Computed values

SrSn3Nb8O24 (P1) by DFT-r2SCAN => formation energy per atom -2.71 eV per atom
Ag2HgGeSe4 (I-4) by r2SCAN+rVV10 => formation energy per atom -0.23 eV per atom
Cu3S2 (R3m) by DFT-PBEsol => formation energy per atom -0.18 eV per atom
WCo6Ga (Fm-3m) by DFT-r2SCAN => formation energy per atom 0.14 eV per atom
Ti3C2Bi2 (R-3m) by r2SCAN+rVV10 => formation energy per atom -0.70 eV per atom
rhombohedral germanium telluride by vdW-DF3-opt2 => formation energy per atom -0.10 eV per atom; vs experiment: formation enthalpy -0.169 eV/atom (298 K)
Y2Be17 (R-3m) by DFT-r2SCAN => formation energy per atom -0.14 eV per atom
(NH4)3KSn4F12 (P1) by HSEsol => formation energy per atom -1.61 eV per atom
ScTiCN (R3m) by DFT-r2SCAN => formation energy per atom -1.44 eV per atom
AgCuMgSiTe4 (Pc) by r2SCAN+rVV10 => formation energy per atom -0.30 eV per atom
CaPb2O3 (Pnma) by r2SCAN+rVV10 => formation energy per atom -1.89 eV per atom
La2SbTe (P4/mmm) by r2SCAN+rVV10 => formation energy per atom -1.72 eV per atom
HfTi2O6 (Pbcn) by r2SCAN+U => formation energy per atom -3.49 eV per atom
TlAg16Ga7B8O32 (I-4) by r2SCANh => formation energy per atom -1.43 eV per atom
Zr4Se7S (P3m1) by r2SCAN+rVV10 => formation energy per atom -1.60 eV per atom
SrGeP2 (P41212) by r2SCANh => formation energy per atom -0.72 eV per atom
ZrGa3 (I4/mmm) by DFT-r2SCAN => formation energy per atom -0.50 eV per atom
Cs5Ge3 (C2) by DFT-r2SCAN => formation energy per atom -0.21 eV per atom
CoV3O9 (C2/c) by DFT-r2SCAN => formation energy per atom -2.23 eV per atom
Ni4Ga3Sn2 (I4/mmm) by DFT-PBEsol => formation energy per atom -0.28 eV per atom
wurtzite AlN (P63mc) by DFT (LDA) => formation energy per atom -1.70 eV per atom; vs experiment: formation enthalpy -318.6 kJ/mol (298 K)
Ba2Ac3O2N2H (I4/mmm) by r2SCAN+rVV10 => formation energy per atom -1.73 eV per atom
Be3SeS2 (Cmc21) by DFT-HSE06 => formation energy per atom -1.10 eV per atom
ZnInS2Cl (P-4) by DFT-HSE06 => formation energy per atom -0.93 eV per atom